According to DFT (PBEsol), CoFe2O4 [Fd-3m] (at 5 GPa) has a magnetic moment of 0.7 Bohr magnetons per atom. In the lab, CoFe2O4 (spinel, Fd-3m) at ambient pressure shows a saturation moment per atom of 0.529 μB (0 K).
According to vdW-DF-cx, La2FeAlO6 [R-3] (+1.5% biaxial strain in the (0001) plane) has a magnetic moment of 0.5 Bohr magnetons per atom.
At the DFT (PBE) level, Li2MnSiO4 [Fmm2] (+0.5% biaxial strain in the (100) plane) shows a magnetic moment of 0.0 Bohr magnetons per atom.
According to DFT (PBE), B2 CoFe (-1% biaxial strain in the (001) plane) has a magnetic moment of 2.2 Bohr magnetons per atom. Experiment gives unstrained CoFe (Pm-3m) a saturation moment per atom of 2.5 μB (0 K).